Simulation summary

We ran GGA-PBEsol on BeZnTe2 (Cm) and found that its mean high-frequency relative permittivity is 8.221 and its n∞ (orientational average) is 2.867.
We ran GGA-PBEsol on LiCu2TaSe2S2 (P2) and found that its mean high-frequency relative permittivity is 5.377 and its n∞ (orientational average) is 2.319.
When B5P2AsBi2 (P1) is calculated with GGA-PBEsol (remark: doubtful), the mean high-frequency relative permittivity is 12.80 and the n∞ (orientational average) is 3.578.
When Ca2ZnNAs (P21/m) is calculated with GGA-PBEsol (remark: doubtful), the mean high-frequency relative permittivity is 9.941 and the n∞ (orientational average) is 3.153.